Calculated properties

Cu$_5$Sb in C2/m, lead-on-antimony substitution (PbSb), 1 in 6 by DFT-PBEsol => density of electronic states g(E) within roughly 0.4 eV on either side of the Fermi level 0.288 states/eV per atom
HfTiNi2Ge4 in P4mm, Ta substituting for Hf, 1 in 4 by r2SCAN+SOC => density of electronic states g(E) within roughly 0.4 eV on either side of the Fermi level 0.642 states/eV per atom
MgIr$_4$Zn$_2$Ga in P4/mmm, lead-on-gallium substitution (PbGa), 1 in 4 by r2SCAN+SOC => density of electronic states g(E) within roughly 0.4 eV on either side of the Fermi level 0.502 states/eV per atom
A15 Mo3Si in Pm-3n by WC => density of electronic states g(E) within roughly 0.4 eV on either side of the Fermi level 0.491 states/eV per atom
Pt$_8$Te in I4/mmm, neutral platinum vacancy (VPt) (next to 11 Pt and 1 Te), 27-atom cell by HSEsol => density of electronic states g(E) within roughly 0.4 eV on either side of the Fermi level 0.676 states/eV per atom
Co$_2$Ni$_3$Al$_2$ in C2/m by BEEF-vdW => density of electronic states g(E) within roughly 0.4 eV on either side of the Fermi level 0.868 states/eV per atom, spin polarization P close to the Fermi level -40.25 %, max. atomic spin moment m$_s$ 1.346 μB
Zr$_5$SnGe$_2$ in Fmmm, gallium-on-tin substitution (GaSn), 1 in 4 by r2SCAN+SOC => density of electronic states g(E) within roughly 0.4 eV on either side of the Fermi level 0.907 states/eV per atom
Sc$_3$Pd$_2$ in R-3, hafnium-on-scandium substitution (HfSc) (10-fold site), 1 in 18 by r2SCAN+SOC => density of electronic states g(E) within roughly 0.4 eV on either side of the Fermi level 1.009 states/eV per atom
Ba$_2$PbRuO$_6$ in I4/m, neutral oxygen vacancy (VO) (6-fold site), 30-atom cell by r2SCAN+rVV10 => density of electronic states g(E) within roughly 0.4 eV on either side of the Fermi level 0.128 states/eV per atom, spin polarization P close to the Fermi level 42.54 %, total magnetic moment per cell 8.572 μB, max. atomic spin moment m$_s$ 1.788 μB
ZrNiAl in P-62m, gold-on-nickel substitution (AuNi) (6-fold site), 16.7% Au by SCAN => density of electronic states g(E) within roughly 0.4 eV on either side of the Fermi level 0.624 states/eV per atom
Rh$_5$Sn$_7$ in I4mm, neutral rhodium vacancy (VRh) (10-fold site), 36-atom cell by DFT-r2SCAN => density of electronic states g(E) within roughly 0.4 eV on either side of the Fermi level 0.395 states/eV per atom
CaYSc$_2$Se$_4$ in P2/m by vdW-DF3-opt1 => density of electronic states g(E) within roughly 0.4 eV on either side of the Fermi level 0.525 states/eV per atom